DFT results

Task: estimate the r2SCAN+rVV10 result for the reaction O-SiH(NMe2)2* + H2O → O-SiH(NMe2)(OH)* + HNMe2 (co-reactant's ligand exchange; following O-H* + SiH(NMe2)3 → O-SiH(NMe2)2* + HNMe2; the grafted Si is bonded to one O of the surface) on hydroxylated m-HfO2(-111) with 2.3 terminal and 2.3 bridging OH per nm² (1.31 nm² cell).
Answer: slab HOMO energy vs. vacuum before reaction -5.19 eV, slab LUMO energy relative to vacuum before the reaction step -1.62 eV and μz(TS) − μz(initial surface) per cell with z pointing out of the surface 0.05 e Å

Q: What does r2SCAN+rVV10 give for the etch step (*O)2SiCl2 + HCl(g) → (*O)SiCl3 + *OH (HCl breaking the Si-O back bond; once the site has reacted with 1 HCl) on α-cristobalite SiO2(101) with 4.9 Cl per nm² (1.63 nm² cell)?
A: The slab HOMO energy vs. vacuum before the reaction step is -8.29 eV, the lowest unoccupied level of the slab relative to the vacuum level before reaction is -1.85 eV and the change in the slab's outward dipole per simulation cell on going from the unreacted surface to the saddle point is -0.13 e Å.